With HSE06 + SOC, we obtain for hole transport in lanthanum oxyselenide [P-3m1, #164] a Seebeck coefficient at 600 K (doping 1e+18 per cm³) of 604 μV/K, a Seebeck coefficient at 600 K (doping 1e+19 per cm³) of 407 μV/K, a Seebeck coefficient at 600 K (doping 1e+20 per cm³) of 219 μV/K and a Seebeck coefficient at 600 K (doping 1e+21 per cm³) of 82 μV/K.
Calculations on Sr3Se2S [P-3m1, #164] (at 600 K) with r2SCAN+rVV10 yield a frequency below which heat is carried in 100 nm grains (50%) of 75 cm-1 and a frequency below which heat is carried in 100 nm grains (90%) of 120 cm-1.
With r2SCAN + SOC, we obtain for holes in KBiP2S6 [P21] a Seebeck coefficient at 600 K (doping 1e+18 per cm³) of 700 μV/K, a Seebeck coefficient at 600 K (doping 1e+19 per cm³) of 502 μV/K, a Seebeck coefficient at 600 K (doping 1e+20 per cm³) of 306 μV/K and a Seebeck coefficient at 600 K (doping 1e+21 per cm³) of 129 μV/K.
With r2SCAN+rVV10, we obtain for ZnInGeAs3 [Cm, #8] a mean phonon frequency (Zn) of 151 cm-1, a mean phonon frequency (In) of 124 cm-1, a mean phonon frequency (Ge) of 185 cm-1 and a mean phonon frequency (As) of 177 cm-1.